DFT results

BiZnSr2Sb in Cmc21, orthorhombic by r2SCAN shifted to the HSE06 gap with spin–orbit coupling -> index of refraction along a at a wavelength of 589 nm 4.40, b-axis refractive index at 589 nm 4.18, refractive index along the c axis at 589 nm 4.11
C12H16O4 in P-1 by r2SCAN+rVV10 shifted to the HSE06 gap -> refractive index n for 589 nm light polarised nearly perpendicular to (010) 1.55, principal index of refraction at λ = 589 nm with vibration direction 41° from c 1.66, refractive index for 589 nm light polarised at an angle of 27° to the a-axis 1.86
NiPbK2O4 in C2, monoclinic by r2SCAN+U shifted to the HSE06 gap -> refractive index for 589 nm light polarised at an angle of 19° to the a-axis 2.13, b-axis refractive index at 589 nm 2.24, principal index of refraction at λ = 589 nm with vibration direction 60° from c 2.51
RuRbBrCl6 in P1, triclinic by r2SCAN+rVV10 shifted to the HSE06 gap -> refractive index for 589 nm light polarised at an angle of 6° to the a-axis 2.03, principal index of refraction at λ = 589 nm with vibration direction 32° from c 2.14, refractive index at 589 nm for light polarized at 34° to b 2.67
Ca3AsP in C2/c by r2SCAN+rVV10 shifted to the HSE06 gap -> refractive index for 589 nm light polarised at an angle of 47° to the a-axis 3.14, principal index of refraction at λ = 589 nm with vibration direction 42° from c 3.25, b-axis refractive index at 589 nm 3.26
kyanite-type Al2GeO5 by r2SCAN shifted to the HSE06 gap -> refractive index n for 589 nm light polarised nearly perpendicular to (010) 1.74, refractive index for 589 nm light polarised at an angle of 5° to the a-axis 1.75, principal index of refraction at λ = 589 nm with vibration direction 6° from c 1.76
VMnSbO6 in Pbcn, orthorhombic by r2SCAN+U shifted to the HSE06 gap -> index of refraction along a at a wavelength of 589 nm 2.68, b-axis refractive index at 589 nm 2.32, refractive index along the c axis at 589 nm 2.52
Bi3NF6 in Pbcm, orthorhombic by r2SCAN shifted to the HSE06 gap -> index of refraction along a at a wavelength of 589 nm 2.02, b-axis refractive index at 589 nm 2.09, refractive index along the c axis at 589 nm 2.00